Calculations on Ca2CdSb2 (Cmc21) with r²SCAN+rVV10 yield a mean Bader basin volume V_Bader of Ca of 15.4 Å³, a mean Bader basin volume V_Bader of Cd of 24.2 Å³ and a mean Bader basin volume V_Bader of Sb of 45.7 Å³. Calculations on TiTaNb (Fmm2) with r²SCAN yield a mean Bader basin volume V_Bader of Ti of 13.4 Å³, a mean Bader basin volume V_Bader of Ta of 20.4 Å³ and a mean Bader basin volume V_Bader of Nb of 19.5 Å³. With r²SCAN, we obtain for Sm5Ir3 (P4/ncc) a mean Bader basin volume V_Bader of Sm of 20.2 Å³ and a mean Bader basin volume V_Bader of Ir of 32.4 Å³. With r²SCAN, we obtain for Ag2ZrIn (P4mm) a mean Bader basin volume V_Bader of Ag of 19.7 Å³, a mean Bader basin volume V_Bader of Zr of 17.3 Å³ and a mean Bader basin volume V_Bader of In of 22.0 Å³.